With PBEsol at r2SCAN's lattice, we obtain for Si on Hf's site next to interstitial O in monoclinic HfO2 (P21/c) (charge +1, at a 3-fold site of O, C1 symmetry) a bond length O-O (at the defect) of 1.364 Å and a mean distance from Si to 2 O neighbours (for the defect's Si) of 1.768 Å. Calculations on the (As(Si) + O(i)) complex in low quartz (SiO2) (charge +1, C1 symmetry) with PBEsol at r2SCAN's lattice yield a bond length O-O (at the defect) of 1.466 Å.